formula  space group  case  theory  result
Pb2TeI2  P-3m1, no. 164  carriers: electrons  a calculation of masses (PBEsol's bands fitted to HSE06's, with spin-orbit coupling)  minimum vertical separation between the two lowest conduction bands near the CBM (HSE06) 1.19 eV; minimum vertical separation between the two lowest conduction bands near the CBM (HSE06, up to 5 eV) 1.19 eV
Ca2ThAs2Br2  R-3m, no. 166  carriers: electrons  a calculation of masses (PBEsol's bands fitted to HSE06's, without spin-orbit coupling)  minimum vertical separation between the two lowest conduction bands near the CBM (HSE06) 1.62 eV; minimum vertical separation between the two lowest conduction bands near the CBM (HSE06, up to 5 eV) 1.62 eV
lithium barium silver hydride LiBa2AgH6  P4/mmm, no. 123  carriers: electrons  a calculation of masses (PBEsol's bands fitted to HSE06's, without spin-orbit coupling)  minimum vertical separation between the two lowest conduction bands near the CBM (HSE06) 0.00 eV
silver zinc gallium telluride AgZn2GaTe4  I-42m, no. 121  carriers: electrons  a calculation of masses (PBEsol's bands fitted to HSE06's, with spin-orbit coupling)  minimum vertical separation between the two lowest conduction bands near the CBM (HSE06) 1.04 eV
ordered W0.5Mo0.5S2  P-6m2, no. 187  carriers: electrons  DFT-HSE06  minimum vertical separation between the two lowest conduction bands near the CBM (HSE06) 0.38 eV; minimum vertical separation between the two lowest conduction bands near the CBM (HSE06, up to 5 eV) 0.38 eV
ZrSeS2  Pm, no. 6  carriers: electrons  a calculation of masses (PBEsol's bands fitted to HSE06's, with spin-orbit coupling)  minimum vertical separation between the two lowest conduction bands near the CBM (HSE06) 0.63 eV
strontium lead sulfide Sr3PbS4  I4/mmm, no. 139  carriers: both  a calculation of masses (PBEsol's bands fitted to HSE06's, with spin-orbit coupling)  minimum vertical separation between the two lowest conduction bands near the CBM (HSE06) 1.25 eV; average effective mass of holes with the HSE06 hybrid functional 0.26 m0; smallest principal hole effective mass (HSE06) 0.17 m0; largest principal hole effective mass (HSE06) 17.07 m0; hole density-of-states effective mass (HSE06) 0.82 m0; assured hole DOS mass mdh calculated with the HSE06 hybrid functional 0.82 m0
magnesium aluminum telluride MgAl2Te4  R-3m, no. 166  carriers: electrons  a calculation of masses (PBEsol's bands fitted to HSE06's, with spin-orbit coupling)  minimum vertical separation between the two lowest conduction bands near the CBM (HSE06) 0.19 eV
MgAl3Te4I  R3m, no. 160  carriers: electrons  a calculation of masses (PBEsol's bands fitted to HSE06's, with spin-orbit coupling)  minimum vertical separation between the two lowest conduction bands near the CBM (HSE06) 0.30 eV; minimum vertical separation between the two lowest conduction bands near the CBM (HSE06, up to 5 eV) 0.3 eV
double perovskite Ba2LuSbO6  -  carriers: electrons  a calculation of masses (PBEsol's bands fitted to HSE06's, without spin-orbit coupling)  minimum vertical separation between the two lowest conduction bands near the CBM (HSE06) 0.84 eV